MoW7 (space group R-3m), neutral point defect Mo_W (site 1 of 3), 32-atom cell / r²SCAN+SOC / electronic DOS in a window of about ±0.4 eV centered on the Fermi energy: 0.425 states/eV per atom
(11-20)-oriented Be2Hf surface (space group P6/mmm), 3.8 Å film / PET-OMAD-S (machine-learned potential) / surface energy per unit area: 2.4 J/m²
BiCa4OPt (space group I4mm), neutral point defect V_O, 35-atom cell, from the pure elements / r²SCAN / ΔEf: 6.3 eV
CaLaSe2 (space group I41/amd) / HISS / calculated band gap Eg: 0.0 eV
(101)-oriented In5Mg4Zn surface (space group P4/mmm), 12.6 Å film / r²SCAN / calculated band gap Eg: 0.0 eV
U2W (space group I4/mmm) / PBEsol+D3(BJ) / heat of formation: 0.3 eV/atom
(110)-oriented ScZn2Zr surface (space group P4/mmm), 9.2 Å film / PET-OMAD-S (machine-learned potential) / surface energy per unit area: 1.5 J/m²
CaLa2RhS2O4 (space group P-1) / HISS / maximum local spin moment: 0.731 μB
Ca2La2Ru (space group P2/m) / GAM / electronic DOS in a window of about ±0.4 eV centered on the Fermi energy: 1.115 states/eV per atom
(11-20)-oriented In3Te2 surface (space group R-3m), 6.5 Å film / HSE / electronic DOS in a window of about ±0.2 eV centered on the Fermi energy: 0.207 states/eV per atom
(010)-oriented C6Nb2Ta3V surface (space group C2/m), 9.3 Å film / GGA-PBEsol / electronic DOS in a window of about ±0.2 eV centered on the Fermi energy: 0.433 states/eV per atom
CsFeMo2O8 (space group P-3m1), neutral point defect V_O (3-fold site), 36-atom cell / r²SCAN (remark: not the ground state) / M_tot per cell: 13 μB / maximum local spin moment: 3.815 μB
(110)-oriented FeMnNi3Pt surface (space group P4mm), 3.7 Å film / HSE / E_vac − EF: 4.5 eV
(11-20)-oriented CrFrSe2 surface (space group R-3m), 3.9 Å film / HSE (remark: doubtful: it includes the strain energy of another functional's geometry) / surface energy per unit area: 0.2 J/m²
(010)-oriented GaN2Sc surface (space group C2/m), 6.2 Å film / r²SCAN (remark: doubtful: the cells may differ in a second way, such as a distortion that only some of them made, so their differences needn't come from the stated change) / calculated band gap Eg: 1.1 eV
As2Hf6Pd (space group P31m), point defect Zr_Hf (4-fold site), 1 in 18 / GGA-PBEsol / substitutional energy: 0.0 eV
CrCu4FeSe8Si2 (space group Amm2) / r²SCAN / volume per atom: 21 Å³ per atom
Mo5W3 (space group Im-3m), neutral point defect C_i, 32-atom cell / r²SCAN / max. displacement of host atoms: 0.359 Å
Ti7C2N5 (space group R-3m) / HSE / electronic DOS in a window of about ±0.4 eV centered on the Fermi energy: 0.280 states/eV per atom
Ga3PtY3 (space group P-1), point defect Zn_Ga (next to 1 Ga and 3 Pt), 1 in 12 / r²SCAN / electronic DOS in a window of about ±0.4 eV centered on the Fermi energy: 0.604 states/eV per atom
F6Fr2Ru (space group P-3m1) / HSE / maximum local spin moment: 1.668 μB
In2IrMg4Pd (space group P-6m2) / r²SCAN / lattice parameter a: 4.633 Å / lattice parameter c: 8.393 Å
Hf4MnZn5Zr2 (space group Cm) / r²SCAN+rVV10 / calculated band gap Eg: 0.0 eV
(0001)-oriented Pt3Te8 surface (space group R-3), 3.6 Å film / HSE (remark: doubtful) / EA: 3.7 eV